First-principles data

| formula | symmetry | case | functional | remark | result |
|---|---|---|---|---|---|
| Si2 Zr1 | Cmcm, no. 63 | Zr-site Cu (Cu_{Zr}) | RPBE on r2SCAN geometries | not checked against measurements | solution energy (against bulk Cu and bulk Zr) 3.43 eV |
| V substituted at the W position in non-crystalline WSi2 | - | mean value over the sites sampled | r²SCAN | not checked against measurements; a learned potential made the glass; sites were chosen for an easy hop of the host's atom | binding energy to a neighbouring W vacancy (positive if they attract) -0.14 eV; barrier to hop into a neighbouring W vacancy 1.79 eV; activation energy of the vacancy hop relative to W's own (barrier difference less binding) -0.42 eV |